Calculated properties

## cubic BAs (#216), interstitial Ni diffusion, path: the lowest for long-range travel, charge 0
r²SCAN results
remark: not checked against measurements
migration barrier at a hydrostatic volumetric strain of -1.5%: 1.084 eV
migration barrier at a hydrostatic volumetric strain of +1.5%: 1.054 eV
migration energy at -2% biaxial strain in the (001) plane for the most favorable orientation: 1.082 eV
migration energy at +2% biaxial strain in the (001) plane for the most favorable orientation: 1.021 eV
minimum hopping barrier among orientations at ε = -1% under uniaxial stress σ ∥ [110]: 1.061 eV
minimum hopping barrier among orientations at ε = +1% under uniaxial stress σ ∥ [110]: 1.045 eV

## cubic Y$_{2}$O$_{3}$ (#206), interstitial He diffusion, path: the lowest for long-range travel, charge 0
r²SCAN results
remark: not checked against measurements
migration barrier at a hydrostatic volumetric strain of -1.5%: 0.880 eV
migration barrier at a hydrostatic volumetric strain of +1.5%: 0.821 eV
migration energy at -2% biaxial strain in the (001) plane for the most favorable orientation: 0.843 eV
migration energy at +2% biaxial strain in the (001) plane for the most favorable orientation: 0.776 eV
minimum hopping barrier among orientations at ε = -1% under uniaxial stress σ ∥ [110]: 0.842 eV
minimum hopping barrier among orientations at ε = +1% under uniaxial stress σ ∥ [110]: 0.819 eV

## alpha-CaF$_{2}$, interstitial S diffusion, path: the lowest for long-range travel, charge +2
r²SCAN results
remark: a rival form or path lies close; not checked against measurements
migration barrier at a hydrostatic volumetric strain of -1.5%: 1.244 eV
migration barrier at a hydrostatic volumetric strain of +1.5%: 1.171 eV
migration energy at -2% biaxial strain in the (001) plane for the most favorable orientation: 1.223 eV
migration energy at +2% biaxial strain in the (001) plane for the most favorable orientation: 1.089 eV
minimum hopping barrier among orientations at ε = -1% under uniaxial stress σ ∥ [110]: 1.145 eV
minimum hopping barrier among orientations at ε = +1% under uniaxial stress σ ∥ [110]: 1.118 eV

## hexagonal La$_{2}$O$_{3}$, interstitial Ca diffusion, path: the lowest for long-range travel within one plane, charge +2
r²SCAN results
remark: not checked against measurements
migration barrier at a hydrostatic volumetric strain of -1.5%: 1.840 eV
migration barrier at a hydrostatic volumetric strain of +1.5%: 1.413 eV
activation energy for migration under -2% biaxial strain in the (001) plane: 1.095 eV
minimum hopping barrier among orientations at ε = -1% under uniaxial stress σ ∥ [100]: 1.546 eV
minimum hopping barrier among orientations at ε = +1% under uniaxial stress σ ∥ [100]: 1.623 eV

## alpha-quartz GeO$_{2}$ (#152), interstitial Fe diffusion, path: the lowest for long-range travel along one line, charge +3
r²SCAN results
remark: the supercell may bias an open shell's anisotropy; not checked against measurements
migration barrier at a hydrostatic volumetric strain of -1.5%: 0.402 eV
migration barrier at a hydrostatic volumetric strain of +1.5%: 0.375 eV
activation energy for migration under -2% biaxial strain in the (001) plane: 0.459 eV
activation energy for migration under +2% biaxial strain in the (001) plane: 0.282 eV
minimum hopping barrier among orientations at ε = -1% under uniaxial stress σ ∥ [100]: 0.392 eV
minimum hopping barrier among orientations at ε = +1% under uniaxial stress σ ∥ [100]: 0.365 eV

## HfSiO$_{4}$ (#141), interstitial N diffusion, path: the lowest for long-range travel, charge +3
r²SCAN results
remark: not checked against measurements
migration barrier at a hydrostatic volumetric strain of -1.5%: 2.467 eV
migration barrier at a hydrostatic volumetric strain of +1.5%: 2.382 eV
activation energy for migration under -2% biaxial strain in the (001) plane: 2.400 eV
activation energy for migration under +2% biaxial strain in the (001) plane: 2.464 eV
minimum hopping barrier among orientations at ε = -1% under uniaxial stress σ ∥ [100]: 2.384 eV
minimum hopping barrier among orientations at ε = +1% under uniaxial stress σ ∥ [100]: 2.397 eV

## CuAu-type GaInAs$_{2}$, interstitial Br diffusion, an ordered alloy, path: the lowest for long-range travel within one plane, charge +1
r²SCAN results
remark: a rival form or path lies close; not checked against measurements
migration barrier at a hydrostatic volumetric strain of -1.5%: 1.240 eV
migration barrier at a hydrostatic volumetric strain of +1.5%: 1.186 eV
activation energy for migration under -2% biaxial strain in the (001) plane: 1.356 eV
activation energy for migration under +2% biaxial strain in the (001) plane: 1.073 eV
E$_{m}$ under uniaxial stress along [100] (tetragonal axes) at -1% strain, most favourable orientation: 1.245 eV
E$_{m}$ under uniaxial stress along [100] (tetragonal axes) at +1% strain, most favourable orientation: 1.180 eV

## hcp Ti, vacancy-assisted diffusion of substitutional Pt on Ti sites, path: the lowest for long-range travel within one plane
GGA-PBEsol results
remark: a rival form or path lies close; this method missed its lab check
migration barrier at a hydrostatic volumetric strain of -1.5%: 0.924 eV
migration barrier at a hydrostatic volumetric strain of +1.5%: 0.908 eV
activation energy for migration under -2% biaxial strain in the (001) plane: 0.944 eV
activation energy for migration under +2% biaxial strain in the (001) plane: 0.848 eV
minimum hopping barrier among orientations at ε = -1% under uniaxial stress σ ∥ [100]: 0.895 eV
minimum hopping barrier among orientations at ε = +1% under uniaxial stress σ ∥ [100]: 0.930 eV